Q: What does r2SCAN+rVV10//rev-vdW-DF2 give for the reaction Rh(EtCp)(chd)* + O* → Rh(chd)* + cyclo[C(CH2CH3)CH(O)CHCHCH]* on Rh(100) (chd: 1,3-cyclohexadiene) (remark: this method puts whole depositions too far uphill)?
A: The energy of reaction with all species adsorbed separately is -2.31 eV.